DFT results

formula	system	theory	remark	result
cubic CdTe	F-vacancy pair (F_Te–v_Cd), charge -1, atom: Cd with 1 F at 2.21 Å and 3 Te at 2.82 to 2.88 Å, 2.2 Å from the defect	PBEsol ΔSCF on r2SCAN geometries	such values missed their lab check, which had only other elements	Cd 3d binding energy shift with respect to the pristine bulk -0.18 eV
wurtzite GaN	B-Cd pair (B_Ga–Cd_Ga), charge -1, atom: Cd with 4 N at 2.19 to 2.21 Å, part of the defect	PBEsol ΔSCF on r2SCAN geometries	such values missed their lab check, which had only other elements	Cd 3d binding energy minus that of cadmium substituting for gallium in charge state -1 0.08 eV